Ca2Pt4GaSn3 in P-4m2, neutral Ca vacancy, 30-atom cell, from the pure elements
functional: HSE06
remark: doubtful: it includes the strain energy of another functional's geometry
ΔEf: 3.29 eV

Pb6SeTe5 in Pmmm, no. 47, neutral vacant Pb site (VPb) (site 2 of 4), 24-atom simulation cell
functional: r2SCAN
average displacement of first-nearest-neighbor atoms away from the defect site: -0.010 Å
largest atomic shift in the host crystal: 0.151 Å

LiSr2RuO6 in I4/m
functional: r2SCAN
lattice constant a: 5.478 Å
length of lattice vector c: 7.930 Å
density: 5.292 g cm⁻³
mean distance to the closest neighbouring atom: 2.037 Å
shortest interatomic distance: 1.872 Å

Heusler ZrNi2Sn (110), 6.6 Å thick
functional: r2SCAN
surface formation energy: 1.59 J/m^2

Ti4InSnC2 (11-20) in P-6m2, no. 187, 4.7 Å thick
functional: HSE06
remark: doubtful: it includes the strain energy of another functional's geometry
surface formation energy: 2.26 J/m^2

Mg4In2N (110) in I4_1/amd, no. 141, 6.2 Å thick
functional: r²SCAN+rVV10
density of states within about 0.2 eV of the Fermi energy: 0.435 states/eV per atom

alpha-elemental iron (110), 11.8 Å thick
functional: LDA
density of states within about 0.2 eV of the Fermi energy: 1.118 states/eV per atom
spin polarization around the Fermi energy: 24.49 %
largest atomic spin magnetic moment: 2.220 μB
magnetocrystalline anisotropy energy (positive for an easy axis): 0.066 meV atom⁻¹
MAE per unit area of the film (positive for easy axis): 1.179 mJ/m²
orbital magnetic moment μL of the most magnetic species: 0.044 μB

HfPd2Ag in P4/mmm, no. 123, substitutional Zr on the Hf site (ZrHf), 1/8 substitution
functional: r2SCAN
substitution energy: 0.11 eV

VMoRu in P4/nmm, no. 129
functional: PBEsol
density of states within about 0.4 eV of the Fermi energy: 0.770 states/eV per atom

Hf2TiMoSi2 (100) in P2_1/m, no. 11, 13.8 Å thick
functional: TASK
density of states within about 0.2 eV of the Fermi energy: 0.451 states/eV per atom

ZrSe2Br2 in P-1, no. 2, 2D form, 1 monolayer
functional: r²SCAN+D3(BJ)
conduction band minimum below the vacuum level: 4.38 eV

Nb2IrPd, (110)-oriented film, thickness ≈ 8 Å
functional: TM
density of states within about 0.2 eV of the Fermi energy: 0.892 states/eV per atom